Calculated properties

orthorhombic Pt<sub>3</sub>NiMo<sub>4</sub> (Pmmn) by r²SCAN (remark: the magnetic order is undecided) -> maximum magnetic moment on an individual atom 0.22 μB, spontaneous magnetization 0.00 T, Fermi-level spin polarization magnitude 0.00 %, energy change from FM to the most stable non-FM ordering -1 meV per magnetic atom
monoclinic NaSr<sub>6</sub>O<sub>8</sub> (Cm) by r²SCAN (remark: the magnetic order is undecided) -> maximum magnetic moment on an individual atom 0.32 μB, spontaneous magnetization 0.05 T, energy change from FM to the most stable non-FM ordering 0.0 meV per magnetic atom